Task: estimate the PBEsol ΔSCF on r2SCAN+rVV10 geometries result for a surface Hf atom (bonded to 5 F and 2 O, and to O of the adsorbate; 1.0 Å below the adsorbate-free surface's top heavy atom) beside intact adsorbed SiMe3(OMe) on fluorinated m-HfO2(-111) at a coverage of 18.3 F atoms nm⁻² (surface coverage 0.76 nm⁻²) (remark: its lab check passed, but had no case like this; the surface is metastable, as it has a lower form; a bond of the surface opens; less sure, as electrons probably drifted into a level that the hole pulls down; less sure for a transition metal in a compound).
Answer: Hf 4f7/2 chemical shift referenced to the substrate's own Hf 4f7/2 line 1.91 eV